Compound  Space group  System  Method  Volumetric strain [%]
rorisite (CaFCl)  P4/nmm  at 2.5 GPa  DFT-PBEsol  -3.708
ZrSnSe4  P-4m2  at 2 GPa  DFT-PBE  -3.405
trigonal C1 Ge5 Si6  P3m1  2 GPa  DFT-PBE  -2.312
InGaS2  P-6m2  at 1.5 GPa  PBE+D3(BJ)  -4.199
Ge4TeSe3  R3m  at 2 GPa  DFT-PBEsol  -3.821
trigonal As2 Ga1 In2 N1  P3m1  1.5 GPa  DFT-PBE  -2.556
rhombohedral N5 Nb3 Ta1 V1  R3m  2 GPa  DFT-r2SCAN  -0.641
ZrRuSi  P-62m  at 6 GPa  DFT-PBEsol  -2.698
hexagonal Cd2 Mg1 S3  P63mc  3 GPa  DFT-r2SCAN  -4.401
tetragonal Hf1 Nb1 O8 V1 Zr1  I-4  4.5 GPa  DFT-r2SCAN  -2.226
tetragonal Al2 Ni1 Rh1  P4/mmm  3 GPa  DFT-PBE  -1.635
trigonal Li1 Mo3 S6  P-3m1  3 GPa  PBE+D3(BJ)  -4.168
hexagonal F1 Li2 N1  P-6m2  15 GPa  DFT-PBEsol  -15.39
Ag2Cu2PF  P4mm  at 5 GPa  DFT (LDA)  -8.740
hexagonal O2 Si1  P6222  2 GPa  DFT-PBE  -1.484
hexagonal Cl3 P3 Pb2 Ti2  P-6m2  0.5 GPa  DFT-PBE  -1.155
Al2PSb  R3m  at 0.5 GPa  DFT-PBE  -0.796
rhombohedral Mo1 S1 Te1  R3m  1 GPa  PBE+D3(BJ)  -1.732
Ni5Cu3Al4  P3m1  at 15 GPa  DFT-PBEsol  -7.100
rhombohedral ordered Si3.5Ge1.5C2  R3m  0.5 GPa  rev-vdW-DF2  -0.554
hexagonal P1 Ta1  P63/mmc  7.5 GPa  DFT-PBE  -3.489
rhombohedral Ge1 Hg1 O3  R32  6 GPa  DFT-PBEsol  -3.348
hexagonal Cr5 N6 Ta1  P-6m2  12 GPa  DFT-PBE  -3.273
hexagonal Co1 Mo2 Ni1 P2  P-62m  3 GPa  DFT-PBE  -1.180
W3Mo5N8  P-6m2  at 5 GPa  DFT-r2SCAN  -1.279
tetragonal Ruddlesden-Popper Sr3Hf2O7  I4/mmm  at 1.5 GPa  DFT-r2SCAN  -0.984
LaSb2FeO6  R3  at 2.5 GPa  DFT-PBEsol  -5.562
tetragonal Hf1 O6 Zr2  I4/mmm  4.5 GPa  DFT-r2SCAN  -1.630
RhCo  R-3m  at 3 GPa  DFT-PBEsol  -1.207
tetragonal Al2 Mo1  I41/amd  2 GPa  DFT-PBE  -1.341
trigonal ordered Al0.25Ga0.75Sb  P3m1  4 GPa  DFT-PBE  -7.222
tetragonal O6 Te1 W1  P4/mmm  15 GPa  DFT-r2SCAN  -5.511